Computed values

We ran rev-vdW-DF2//r2SCAN+rVV10 on the reaction C4H10O3P* + H* → C4H10 + HO3P* at a full inhibitor layer of butylphosphonic acid (bound by BuPO3H2 + OH* → PC4H10O3* + H2O; 1.4 per nm²) on amorphous WO<sub>3</sub> with 4.1 OH/nm² (model of the native oxide on W) (in-plane cell area 1.46 nm²) (remark: r2SCAN+rVV10 missed its lab check on layers' densities and losses; one patch of a glass that a learned potential made; other bonds change too) and found that its E<sub>rxn</sub>, adsorbed final state is 0.77 eV, its reaction energy including product desorption is 1.12 eV and its by-product desorption energy is 0.35 eV.

When the reaction Ru(EtCp)2 → Ru(EtCp)* + EtCp* (Ru(EtCp)2 = bis(ethylcyclopentadienyl)ruthenium) on Cu (100), bare (surface cell area 1.01 nm², p = 10 Pa) is calculated with transition-state theory on optB88-vdW//r2SCAN+rVV10 (remark: r2SCAN+rVV10 missed its lab check on sticking probabilities; crowded by its periodic images; with estimated vibrations), the lg(k/s⁻¹) for the reaction starting from the adsorbed state, 250 °C is -5.0.

When the reaction Mo(cht)(CO)3 → C10H7MoO3* + H* (by C-H scission, on the surface's metal atoms; Mo(cht)(CO)3 = tricarbonyl(cycloheptatriene)molybdenum) at a full inhibitor layer of ethanol (bound by EtOH → C2H5O* + ½ H2; 6.7 per nm²) on bare TiN(100) (1.78 nm² cell, gas at 10 Pa) is calculated with transition-state theory on rev-vdW-DF2//r2SCAN+rVV10 (remark: not checked against measurements; from a constrained structure, not a true saddle; its electronic state is in doubt; other bonds change too; the final products' energy is unknown; with estimated vibrations), the log10 of the net rate per site in s⁻¹ at 150 °C, ignoring competing reactions is -38.0, the log10 of the net rate per site in s⁻¹ at 250 °C, ignoring competing reactions is -31.4 and the log10 of the net rate per site in s⁻¹ at 350 °C, ignoring competing reactions is -26.8.

When WOCl4 adsorbed on a full inhibitor layer of butanethiol (bound by BuSH → C4H9S* + ½ H2; 6.1 per nm²), less one molecule per cell, on W (110), bare (in-plane cell area 1.48 nm²) is calculated with r2SCAN+rVV10 (remark: it binds more strongly between the inhibitors; the adsorbed precursor is ionized, so this holds only at about one per cell; the reference layer relaxed to a lower form), the nearest-neighbor distance from the molecule's Cl to inhibitor H is 2.57 Å, the height of the precursor's W relative to the undisturbed layer's topmost non-H atom is 1.0 Å and the Bader charge of the adsorbate is -0.76 e.

When the reaction O-H* + InCp → O-In* + CpH (InCp = (cyclopentadienyl)indium) at a full inhibitor layer of (dimethylamino)trimethylsilane (bound by SiMe3(NMe2) + H* → SiC3H9* + C2H7N; 2.5 per nm²), less one molecule per cell, on a-HfO<sub>2</sub> slab with 6.7 surface OH per nm² (surface cell area 1.19 nm², p = 10 Pa) is calculated with transition-state theory on HSE06-D3(BJ)//r2SCAN+rVV10 (remark: not checked against measurements; one patch of a glass that a learned potential made; with estimated vibrations), the Arrhenius activation energy at 250 °C, relative to the adsorbed state is 0.77 eV, the lg(k/s⁻¹) for the reaction starting from the adsorbed state, 250 °C is 5.3, the log10(k<sub>rev</sub>/s⁻¹) at 250 °C is 7.6, the Arrhenius activation energy for desorption of the gaseous product at 250 °C is 0.41 eV, the lg(k<sub>des</sub>/s⁻¹) for gaseous product desorption, T = 250 °C is 12.0 and the log10 of the probability of reaction per gas-surface collision at 250 °C is -3.1.

When the reaction Hf(MeCp)2Me2 → HfC7H10* + C6H7* + CH3* (in which further bonds part too; Hf(MeCp)2Me2 = dimethylbis(methylcyclopentadienyl)hafnium) on Ru (0001), bare (surface cell area 1.57 nm², p = 10 Pa) is calculated with transition-state theory on optB88-vdW//r2SCAN+rVV10 (remark: r2SCAN+rVV10 missed its lab check on sticking probabilities; a higher saddle may lie on the way; a lower path may exist; other bonds change too; the adsorbed molecule has a nearly broken bond; the saddle may be that of another motion), the log10 of the net rate per site in s⁻¹ at 150 °C, ignoring competing reactions is 4.1, the log10 of the net rate per site in s⁻¹ at 250 °C, ignoring competing reactions is 4.1, the log10 of the net rate per site in s⁻¹ at 350 °C, ignoring competing reactions is 4.0 and the log10 of the net rate per site in s⁻¹ at 450 °C, ignoring competing reactions is 4.0.

When the reaction Ru(dmpd)* + H2 → RuH(dmpd)* + H* (with that H on an atom that held the fragment) on amorphous Si3N4 with 4.3 NH2 and 4.3 NH per nm², carrying the product of N-H* + Ru(dmpd)2 → N-Ru(dmpd)* + Hdmpd (in-plane cell area 1.16 nm²) is calculated with r2SCAN+rVV10 (remark: one patch of a glass that a learned potential made; the precursor's own reaction is doubtful; the slab has a lower form), the atoms-in-molecules (AIM) charge of the reacting N atom at the transition state is -1.64 e and the atoms-in-molecules (AIM) charge of the reacting Ru atom at the transition state is 0.84 e.

We ran transition-state theory on rev-vdW-DF2//r2SCAN+rVV10 on MoO2Cl2 adsorbed on a full inhibitor layer of acetic acid (bound by AcOH + OH* → C2H3O2* + H2O; 4.1 per nm²) on amorphous MoO3 with 4.1 OH per nm² (a model of molybdenum's native oxide) (1.46 nm² cell, gas at 10 Pa) (remark: not checked against measurements; a structure isn't fully relaxed; one patch of a glass that a learned potential made; the reference layer relaxed to a lower form; with estimated vibrations) and found that its log10 of the fractional coverage of physisorbed or chemisorbed intact molecules in equilibrium with the gas at 400 °C, not counting reactions is -9.7.

When bis(ethylcyclopentadienyl)ruthenium adsorbed on amorphous Al2O3 with 7.2 F per nm² (1.11 nm² cell) is calculated with r2SCAN+rVV10 (remark: one patch of a glass that a learned potential made; the slab has a lower form), the Δμ per cell on adsorption (positive for positive end outward) is 0.66 e Å, the zero-point correction to the adsorption energy, ΔE<sub>ZPE</sub> is 0.03 eV and the entropy change upon adsorption within the harmonic approximation, T = 250 °C, p = 1 bar is -186 J/(mol K).

When MoCl5 adsorbed on a full inhibitor layer of iodoethane (bound by EtI → C2H5* + I*; 2.6 per nm²), less one molecule per cell, on bare Mo(110) (1.54 nm² cell) is calculated with optB88-vdW//r2SCAN+rVV10 (remark: not checked against measurements; the inhibitors move aside, over an unknown barrier), the E<sub>ads</sub> of the molecule (negative = bound) is -4.62 eV.

When the reaction Ru(EtCp)(dmpd) → C14H19Ru* + H* (by C-H scission; Ru(EtCp)(dmpd) = (2,4-dimethylpentadienyl)(ethylcyclopentadienyl)ruthenium) on Pt (111), bare (surface cell area 1.07 nm², p = 10 Pa) is calculated with transition-state theory on r2SCAN+rVV10 (remark: this method missed its lab check on sticking probabilities; a higher saddle may lie on the way; crowded by its periodic images; its electronic state is in doubt), the log10(k<sub>rev</sub>/s⁻¹) at 250 °C is 5.8 and the log10 of the probability of reaction per gas-surface collision at 250 °C is 0.0.

We ran transition-state theory on rev-vdW-DF2//r2SCAN+rVV10 on the reaction MoOCl(μ-O)* + H2 → MoHCl(OH)(μ-O)* on Si(100)-(2×1), with one H on each dimer atom, carrying the product of Si-H* + MoO2Cl2 → Si-MoO2Cl* + HCl (with one of its O inserted into a bond of the surface) (surface cell area 1.18 nm², p = 10 Pa) (remark: not checked against measurements; a barrierless path may exist; a spin crossing wasn't calculated; a structure isn't fully relaxed; its electronic state is in doubt; the path runs on past a lower product; the path was followed in a higher electronic state; the precursor's own reaction is doubtful; the product can fall back, so it assumes a further step that takes 1 s) and found that its log10 of the net rate per site in s⁻¹ at 150 °C, ignoring competing reactions is -12.1, its log10 of the net rate per site in s⁻¹ at 250 °C, ignoring competing reactions is -11.6, its log10 of the net rate per site in s⁻¹ at 350 °C, ignoring competing reactions is -11.3 and its log10 of the net rate per site in s⁻¹ at 450 °C, ignoring competing reactions is -11.0.

When the reaction Si-H* + SiH3Cl → Si-Cl* + SiH4 on Si<sub>0.5</sub>Ge<sub>0.5</sub>(100)-2×1 surface with one hydrogen atom bonded to each end of every dimer (surface cell area 1.22 nm², p = 10 Pa) is calculated with transition-state theory on ωB97M-V//r2SCAN+rVV10 (remark: r2SCAN+rVV10 missed its lab check on sticking probabilities; one random arrangement of the alloy; with estimated vibrations), the log10 of the net rate per site in s⁻¹ at 150 °C, ignoring competing reactions is -17.3, the log10 of the net rate per site in s⁻¹ at 250 °C, ignoring competing reactions is -13.7, the log10 of the net rate per site in s⁻¹ at 350 °C, ignoring competing reactions is -11.3 and the log10 of the net rate per site in s⁻¹ at 450 °C, ignoring competing reactions is -9.5.

When tetrakis(dimethylamido)hafnium adsorbed on a full inhibitor layer of aniline (bound by aniline + OH* → C6H6N* + H2O; 3.3 per nm²), less one molecule per cell, on hydroxylated hexagonal La2O3(0001), with 10.0 OH per nm² (1.20 nm² cell) is calculated with transition-state theory on ωB97M-V//r2SCAN+rVV10 (remark: not checked against measurements; the slab has a lower form; the surface has many forms, and lower ones may exist; with estimated vibrations), the Arrhenius activation energy E<sub>a</sub>,des for desorption of the intact molecule, T = 250 °C is 0.93 eV, the base-10 logarithm of the rate constant for desorption of the intact molecule in s⁻¹ at 150 °C is 7.9, the base-10 logarithm of the rate constant for desorption of the intact molecule in s⁻¹ at 250 °C is 10.1 and the base-10 logarithm of the rate constant for desorption of the intact molecule in s⁻¹ at 350 °C is 11.5.

We ran ωB97M-V//r2SCAN+rVV10 on the reaction MoOF3* + H2 → MoHOF2* + HF on m-ZrO<sub>2</sub>(-111), hydroxylated with 4.5 μ2-OH per nm², bearing the product of O-H* + MoOF<sub>4</sub> → O-MoOF<sub>3</sub>* + HF (in-plane cell area 1.33 nm²) (remark: not checked against measurements) and found that its reaction energy to the adsorbed products, relative to the separated reactants is 0.92 eV, its overall reaction energy, separated reactants to separated products is 1.35 eV and its by-product desorption energy is 0.42 eV.

When the reaction O-H* + Ru(tmm)(CO)3 → O-Ru(CO)3(tmm·H)* (Ru(tmm)(CO)3 = tricarbonyl(trimethylenemethane)ruthenium) at a full inhibitor layer of octylphosphonic acid (bound by OctPO3H2 + OH* → PC8H18O3* + H2O; 4.1 per nm²), less one molecule per cell, on amorphous SiO2 with 4.1 OH per nm² (1.45 nm² cell) is calculated with r2SCAN+rVV10 (remark: not checked against measurements; one patch of a glass that a learned potential made; the reference layer relaxed to a lower form; the slab has a lower form), the reaction energy to the adsorbed products, relative to the separated reactants is 0.82 eV.

When the reaction Hf(NMe2)4 → C8H23HfN4* + H* (by C-H scission; Hf(NMe2)4 = tetrakis(dimethylamido)hafnium) on bare Ta(110) (1.23 nm² cell) is calculated with RPBE//r2SCAN+rVV10 (remark: not checked against measurements), the reaction energy from the separated reactants to the adsorbed products, with the surface annealed is -1.36 eV.

When the reaction Ru(C5H5)(CO)2* + H2 → RuH(CO)2* + CpH on a-TiO<sub>2</sub> with 4.1 OH nm⁻², bearing O-Ru(C<sub>5</sub>H<sub>5</sub>)(CO)<sub>2</sub>* from O-H* + CpRu(CO)2Et → O-Ru(C<sub>5</sub>H<sub>5</sub>)(CO)<sub>2</sub>* + C<sub>2</sub>H<sub>6</sub> (in-plane cell area 1.46 nm²) is calculated with HSE06-D3(BJ)//r2SCAN+rVV10 (remark: not checked against measurements; one patch of a glass that a learned potential made), the reaction energy to the adsorbed products, relative to the separated reactants is 0.56 eV.